crystal; symmetry; system; method; remark; result
trigonal Sn3SSe3Te2; P3m1; P3m1-ordered, unlike-pair fraction 12%; PBEsol+D3(BJ); -; near-Fermi-level density of states (DOS, window half-width ≈ 0.4 eV) 0.272 states/eV per atom
hexagonal Nb3VSi2Sn2; P-6m2; -; PBEsol; doubtful; near-Fermi-level density of states (DOS, window half-width ≈ 0.4 eV) 0.457 states/eV per atom
monoclinic SnNi5; C2/m; in the ferromagnetic phase; BEEF-vdW; -; "near-Fermi-level density of states (DOS, window half-width ≈ 0.4 eV) 1.417 states/eV per atom; spin polarisation of the electronic states near the Fermi level -15.42 %; highest spin moment of any atom 0.186 μ_B"
monoclinic YBa5C6; C2/m; -; PBEsol; -; near-Fermi-level density of states (DOS, window half-width ≈ 0.4 eV) 1.139 states/eV per atom
monoclinic PdNiPt10; P2/m; -; r2SCAN; doubtful; near-Fermi-level density of states (DOS, window half-width ≈ 0.4 eV) 1.001 states/eV per atom
tetragonal Bi3Ca7O2; I4/mmm; +2.4% biaxial strain parallel to (001); LDA; -; near-Fermi-level density of states (DOS, window half-width ≈ 0.4 eV) 0.523 states/eV per atom
Hf4ZrS8Te2; C2/m; at 2 GPa; optB88-vdW; -; near-Fermi-level density of states (DOS, window half-width ≈ 0.4 eV) 0.201 states/eV per atom
YZnSn; P63/mmc; -; r2SCAN; -; near-Fermi-level density of states (DOS, window half-width ≈ 0.4 eV) 0.174 states/eV per atom